First-principles data

Formula & Symmetry & System & Theory & Remark & Result \\
\hline
SnF4(001) & - & reaction Sn(NMe2)3* + F* + HNMe2(g) → Sn(NMe2)4* + HF(g) at a top Sn atom (originally bonded to 6 F), 1.65 nm² cell & HSE06-D3(BJ)//r2SCAN+rVV10 & not checked against measurements; a state may be metastable & reaction energy of the ligand's uptake 0.51 eV \\
amorphous Ga-Zn oxide (Ga:Zn = 1:2) & - & Zn atom (bonded to 4 O; 3.63 Å from the defect) at an O vacancy (charge 0; the missing O was bonded to 2 Ga and 1 Zn; nearest metals Zn at 1.5 Å, Ga at 1.9 Å, Ga at 2.4 Å, Zn at 3.2 Å and Zn at 3.4 Å) & HSE06 on r2SCAN geometries & such values missed their lab check; a learned potential made the glass & quadrupole coupling C_Q of ⁶⁷Zn -15.2 MHz \\
Si(100)-(2×1), with one OH and one H on each dimer, and every OH on the same side of the row & - & C atom (in C6H19AlN3; bonded to 3 H and N; C-N 1.45 Å; one of 4 alike) of reacted Al(NMe2)3 (turned into C6H19AlN3 (with H from the slab, on O)), coverage 0.85 per nm² & r2SCAN ΔSCF on r2SCAN+rVV10 geometries & its lab check passed, but had no case like this; the surface is metastable, as it has a lower form; other products may be lower & core-level C 1s binding energy (from the vacuum level of the adsorbate-free surface, calibrated to one measured line) 290.24 eV \\
amorphous 2:3:1 indium-gallium-zinc oxide & - & O atom (bonded to 1 In and 2 Ga; 2.96 Å from the defect) at an O vacancy with one H 2.1 Å away (charge -1; as H on metal; the missing O was bonded to 1 In and 2 Ga; the metals nearest to the vacant site are Ga at 1.6 Å, Ga at 1.6 Å, In at 2.3 Å, Ga at 3.5 Å and Ga at 3.8 Å) & r²SCAN & such values missed their lab check; a learned potential made the glass; metals trap two of the electrons, and in HSE06 such forms are almost never as stable as charge +1; the sign means little, as η is near 1 & quadrupole coupling C_Q of ¹⁷O 4.39 MHz; field-gradient asymmetry η 0.93 \\
single Ir-for-Nb substitution 0.7 Å under the terminating Si plane of NbSi2(10-12) & - & - & BEEF-vdW on rescaled rev-vdW-DF2 geometries & the same calculation in rev-vdW-DF2 missed its lab check on pure metals & substitution energy (Ir taken from solid Ir, Nb returned to solid Nb) -0.26 eV; segregation energy (from the like site 4.1 Å deep, negative if this site is favored) -1.25 eV \\
beta-trisilicon tetranitride & - & B–Si complex (BSi–SiN), charge +1, spin 1/2, on the N site with 3 Si at a mean 1.73 Å, about C1 symmetry, nucleus: Si with 1 N at 1.94 Å, 1 B at 2.17 Å and 2 Si at 2.21 Å, part of the defect and with the most spin & r2SCAN on HSE06 geometries & the isotropic part lacks core polarization & isotropic ²⁹Si hyperfine coupling a -290 MHz; axial ²⁹Si hyperfine coupling b (A∥ = a + 2b) -59.8 MHz \\
the aqueous reaction Si(OH)2(CH3)(OSiH3) + NH2OH → CH4 + Si(OH)2(ONH2)(OSiH3) & - & undissociated molecules at 1 mol/L in pure water, no explicit solvent & PBE0-D3(BJ)/SMD//B3LYP-D4 & checked against only a few measurements & Gibbs energy of reaction at 25 °C -78.7 kJ/mol \\
hafnium(IV) silicate (HfSiO4) & I41/amd, No. 141 & W replacing Si (WSi) & HSE06 & - & distance from the W atom to its nearest neighbour, O (charge -1) 1.91 Å; displacement of the W atom from the lattice site (charge -1) 0.00 Å; distance from the W atom to its nearest neighbour, O (charge -4) 1.88 Å; displacement of the W atom from the lattice site (charge -4) 0.46 Å \\
hydroxylated α-Al2O3(0001), with 15.3 bridging OH per nm² & - & reaction O-H* + Nb(OEt)5 → O-Nb(OEt)4* + EtOH (first ligand exchange), 1.37 nm² cell & r2SCAN+rVV10 & charges from the smooth valence density & Bader charge of the reacting Nb atom at the transition state 2.87 e \\
Nb in place of one Pd atom in the top plane of the Pd(111) surface & - & - & rev-vdW-DF2 & - & height of Nb above the clean surface's top atoms -0.21 Å; displacement of Nb from the lattice site 0.21 Å; distance from Nb to the nearest Pd 2.58 Å; Bader charge of Nb 1.42 e; largest displacement of a host atom 0.07 Å \\
reaction CoCp(CO)2* → CoCp(CO)* + CO* on Si-terminated CoSi2(111) precovered with 5.4 CH3 per nm² & - & 1.49 nm² of surface per periodic cell & rev-vdW-DF2 & this method missed its lab check on clean surfaces' barriers; the surface itself rearranges & activation barrier from the adsorbed reactant 0.23 eV; energy of the transition state relative to the gas-phase reactant -0.97 eV; energy of the transition state less that on the clean surface, both relative to the gas -0.49 eV \\
amorphous 1:4:1 indium-gallium-zinc oxide & - & Ga atom (with a share of the trapped electrons; neighbours O at 1.91, 1.93 and 1.97 Å; nearest metal Zn at 2.56 Å; 3.16 Å from the defect) at interstitial H (charge -1; as a hydroxyl; nearest metals Ga at 2.4 Å, Ga at 2.6 Å, Zn at 2.7 Å, Ga at 2.8 Å and In at 3.0 Å) & r²SCAN & a learned potential made the glass; it may ionize in a larger cell; metals trap two of the electrons, and in HSE06 such forms are almost never as stable as charge +1 & gain of s electrons in the atom's sphere (relative to the same atom without the defect) 0.14 \\